DFT results

Within ωB97X-D3(BJ), gaseous Ir(NH2) (name: amidoiridium) is found to have a zero-point energy of 0.653 eV. gaseous Pt(O2CH)2⁻ (doublet, rearranged, anion of: bis(formato)platinum) was studied in ωB97X-D3(BJ), where its zero-point energy equals 1.264 eV. Within ωB97X-D3(BJ), gaseous HfF2(NH2) (name: amidodifluorohafnium) is found to have a zero-point energy of 0.765 eV, a lowest harmonic wavenumber of 57 cm-1 and a highest harmonic wavenumber of 3653 cm-1. Within ωB97X-D3(BJ), gaseous Lu(OH) (name: hydroxolutetium) is found to have a zero-point energy of 0.327 eV. gaseous InCl(NMe2)2 (name: chlorobis(dimethylamido)indium) was studied in ωB97X-D3(BJ), where its zero-point energy equals 4.487 eV. Within ωB97X-D3(BJ), gaseous GaI3⁺ (doublet, cation of: gallium triiodide) is found to have a zero-point energy of 0.061 eV. gaseous Ti(NEtMe)2⁻ (doublet, anion of: bis(ethylmethylamido)titanium) was studied in ωB97X-D3(BJ), where its zero-point energy equals 5.947 eV. gaseous SiEt(NMe2)⁺ (doublet, cation of: (dimethylamido)(ethyl)silicon) was studied in ωB97X-D3(BJ), where its zero-point energy equals 4.080 eV. Within ωB97X-D3(BJ), gaseous SnCl(NH2)3 (name: triamidochlorotin) is found to have a zero-point energy of 2.121 eV. Within ωB97X-D3(BJ), gaseous IrClBr3⁺ (singlet, cation of: tribromochloroiridium) is found to have a zero-point energy of 0.106 eV, a lowest harmonic wavenumber of 50 cm-1 and a highest harmonic wavenumber of 461 cm-1. gaseous Pt(CO)3(NH3)⁻ (doublet, in loosely held pieces, anion of: amminetricarbonylplatinum) was studied in ωB97X-D3(BJ), where its zero-point energy equals 1.594 eV. gaseous RuCp(allyl)(CO)⁻ (doublet, rearranged, anion of: (allyl)(carbonyl)(cyclopentadienyl)ruthenium) was studied in ωB97X-D3(BJ) (remark: the ion is at best metastable), where its zero-point energy equals 4.380 eV. gaseous Si(CF3)F⁻ (doublet, anion of: fluoro(trifluoromethyl)silicon) was studied in ωB97X-D3(BJ), where its zero-point energy equals 0.415 eV, its lowest harmonic wavenumber equals 68 cm-1 and its highest harmonic wavenumber equals 1150 cm-1. gaseous GaPhCl2 (name: dichloro(phenyl)gallium) was studied in ωB97X-D3(BJ), where its zero-point energy equals 2.567 eV. Within ωB97X-D3(BJ), gaseous AlMe(OSiMe3)⁻ (singlet, anion of: methyl(trimethylsiloxo)aluminium) is found to have a zero-point energy of 4.070 eV. gaseous SiH (name: silylidyne radical) was studied in ωB97X-D3(BJ), where its zero-point energy equals 0.128 eV and its harmonic wavenumber equals 2061 cm-1. Within ωB97X-D3(BJ), gaseous GeFI2 (name: fluorodiiodogermyl radical) is found to have a zero-point energy of 0.098 eV. Within ωB97X-D3(BJ), gaseous SeHI⁺ (doublet, cation of: hydridoiodoselenium) is found to have a zero-point energy of 0.219 eV. Within ωB97X-D3(BJ), gaseous FeMe⁺ (quintet, cation of: methyliron) is found to have a zero-point energy of 0.940 eV, a lowest harmonic wavenumber of 557 cm-1 and a highest harmonic wavenumber of 3165 cm-1. gaseous AlHFCl⁻ (doublet, anion of: chlorofluorohydridoaluminium) was studied in ωB97X-D3(BJ), where its zero-point energy equals 0.259 eV. gaseous InBr (name: indium monobromide) was studied in ωB97X-D3(BJ), where its zero-point energy equals 0.015 eV and its harmonic wavenumber equals 236 cm-1. gaseous InMe3(py) (name: trimethyl(pyridine)indium) was studied in ωB97X-D3(BJ), where its zero-point energy equals 5.376 eV. gaseous ZrCl3(NEt2)⁺ (doublet, cation of: trichloro(diethylamido)zirconium) was studied in ωB97X-D3(BJ), where its zero-point energy equals 3.870 eV. Within ωB97X-D3(BJ), gaseous Mo(allyl)(CO)⁺ (quintet, cation of: (allyl)(carbonyl)molybdenum) (remark: a ground state's spin is unsure) is found to have a zero-point energy of 2.119 eV.